[r2SCAN+rVV10] Pd(AsF6)2 (P-1): elastic constant (C45) = -3.1 GPa, elastic constant (C46) = 0.4 GPa, elastic constant (C56) = -3.1 GPa
[DFT-r2SCAN] TiRu6Si5 (Cmmm): elastic constant (C44) = 84.7 GPa, elastic constant (C55) = 87.2 GPa, elastic constant (C66) = 178 GPa